DFT results

Calculations on the aqueous equilibrium [Mn(C3H3O4)(H2O)4]⁺ ⇌ [Mn(C3H2O4)(H2O)4] + H⁺ (ligand, in any protonation state: malonate) with ωB97M-V/C-PCM//B3LYP-D4 with no outer waters and a literature proton hydration energy (remark: the same calculation in ωB97M-V/SMD missed its lab check) yield a pKa at 25 °C of 1.1.
With LC-ωPBE-D3(BJ)/SMD//B3LYP-D4 with no outer waters and a literature proton hydration energy, we obtain for the acid–base equilibrium [Cr(C2H4NO2)(H2O)4]²⁺ ⇌ H⁺ + [Cr(C2H4NO2)(OH)(H2O)3]⁺ in aqueous medium (ligand, in any protonation state: glycinate) (remark: the same calculation in ωB97M-V/SMD missed its lab check; the method's mean absolute error on like measurements is 4.1 log units) a pKa at 25 °C of 2.3.
With ωB97M-V/SMD//B3LYP-D4 with 12 explicit outer waters, we obtain for [Hg(C3H4N2)(H2O)5]²⁺ = [Hg(C3H4N2)(OH)(H2O)2]⁺ + 2 H2O + H⁺ (aqueous) (ligand, in any protonation state: imidazole) (remark: this method missed its lab check; the method's mean absolute error on like measurements is 1.6 log units) a pKa at 25 °C of 3.7 and a standard Gibbs energy of reaction at 25 °C of 21.1 kJ/mol.
Calculations on the aqueous equilibrium [In(C3H4N2)2(H2O)4]³⁺ ⇌ [In(C3H4N2)2(OH)(H2O)3]²⁺ + H⁺ (ligand, in any protonation state: pyrazole) with ωB97M-V/C-PCM//B3LYP-D4 with no outer waters and a literature proton hydration energy (remark: the same calculation in ωB97M-V/SMD missed its lab check) yield a pKa at 25 °C of -6.6.
With ωB97M-V/SMD//B3LYP-D4 with 12 explicit outer waters, we obtain for the reaction [Ru(C6H4O2)2(H2O)2]⁻(aq) ⇌ [Ru(C6H4O2)2(OH)(H2O)]²⁻(aq) + H⁺(aq) (ligand, in any protonation state: catecholate) (remark: this method missed its lab check; the method's mean absolute error on like measurements is 1.6 log units) a pKa at 25 °C of 8.7 and a standard Gibbs energy of reaction at 25 °C of 49.7 kJ/mol.
With r2SCAN-D4/SMD//B3LYP-D4 with 12 explicit outer waters, we obtain for [Bi(H3SiO4)(H2O)7]²⁺ = [Bi(H3SiO4)(OH)(H2O)5]⁺ + H2O + H⁺ (aqueous) (ligand, in any protonation state: silicate) (remark: the same calculation in ωB97M-V/SMD missed its lab check; the method's mean absolute error on like measurements is 2.6 log units) a pKa at 25 °C of -0.3.
Calculations on [Zr(C2O4)(H2O)6]²⁺ = [Zr(C2O4)(OH)(H2O)4]⁺ + H2O + H⁺ (aqueous) (ligand, in any protonation state: oxalate) with PBE0-D3(BJ)/SMD//B3LYP-D4 with no outer waters and a literature proton hydration energy (remark: the same calculation in ωB97M-V/SMD missed its lab check; the method's mean absolute error on like measurements is 4.1 log units) yield a pKa at 25 °C of -4.6.
With PBE0-D3(BJ)/SMD//B3LYP-D4 with 12 explicit outer waters, we obtain for the acid dissociation [Cr(C6H4O2)(H2O)4]⁺ ⇌ [Cr(C6H4O2)(OH)(H2O)3] + H⁺ in water (ligand, in any protonation state: catecholate) (remark: the same calculation in ωB97M-V/SMD missed its lab check; the method's mean absolute error on like measurements is 2.2 log units) a pKa at 25 °C of 5.6.